Computed values

- Sc3Ag4Ga2 (space group C2/m): r2SCAN absorption cross section per unit volume of a small sphere in water from 400 to 700 nm 23 μm²/μm³, absorption cross section per unit volume of a small sphere in water from 700 to 1350 nm 6.3 μm²/μm³
- CaCoTe2O8 (space group No. 65): r2SCAN+U modulus of the cobalt nuclear quadrupole coupling e²Qq/h 133 MHz, position of the highest-frequency peak in the cobalt NQR spectrum 26.6 MHz, electric field gradient (EFG) Vzz at tellurium nuclei -24.7 ×10²¹ V/m², quadrupole asymmetry parameter for tellurium 0.38
- Ba2NpMoO6 (space group No. 87): r2SCAN+U Mo–O nearest-neighbor distance 2.12 angstrom, Np–O nearest-neighbor distance 2.12 angstrom, Ba–O nearest-neighbor distance 2.83 angstrom
- La2UZrN4 (space group No. 10): r2SCAN volume per atom 15.3 Å3/atom
- Ca2Ag3ZnSn4 (space group P-4m2): r2SCAN ρ × λ (worst axis) 65.2 ×10⁻¹⁶ Ω m²
- ordered Y3SbTe1.5Se0.5 (space group No. 12): r2SCAN+rVV10 heat of formation -1.61 eV atom⁻¹
- Ni7GaSb2 (space group No. 139): r2SCAN electric field gradient (EFG) Vzz at gallium nuclei -1.88 ×10²¹ V/m², quadrupole asymmetry parameter for gallium 0.00, modulus of the gallium nuclear quadrupole coupling e²Qq/h 7.76 MHz, position of the highest-frequency peak in the gallium NQR spectrum 3.88 MHz, electric field gradient (EFG) Vzz at antimony nuclei -10.8 ×10²¹ V/m², quadrupole asymmetry parameter for antimony 0.00
- CsMgBiPo3 (space group No. 11): r2SCAN+rVV10 hull distance 12 meV per atom, crystal binding energy relative to isolated atoms 2.74 eV atom⁻¹, ρ_calc 6.57 g/cm^3, formation energy with SOC -0.559 eV atom⁻¹